First-principles data

Al2AsSb (space group Cm), Cm-type order, 44% pairs of dissimilar atoms; HSEsol (remark: doubtful: it includes the strain energy of another functional's geometry); relative energy taking the Cm atomic ordering with 61% unlike-species pairs as zero: 9.586 meV atom⁻¹